{"formula": "ordered AlSb₀.₇₅As₀.₂₅", "sg": "P-43m, #215", "case": "H substituting for Sb, alloy with ordered site occupancies, growth conditions best suited to forming the defect, μ_H − μ_H(elemental) = -0.71 eV, μ_Sb − μ_Sb(elemental) = -0.48 eV", "xc": "r²SCAN+rVV10 with HSE06 band edges", "remark": "an unsure finite-size correction; not checked against measurements", "formation energy with Fermi level at valence band top (charge -3) [eV]": 7.62}